compound	symmetry	functional	result
PtB	#164	DFT-r2SCAN	single-crystal elastic constant C33 437.2 GPa; single-crystal elastic constant C44 73.59 GPa; ν (Hill average) 0.343; speed of sound (longitudinal, polycrystalline) 4.605 km s⁻¹; shear sound speed (polycrystalline) 2.252 km s⁻¹; θD from the mean sound velocity 332.3 K
TiNiSi	#189	DFT-HSE06	theoretical band gap Eg 0.00 eV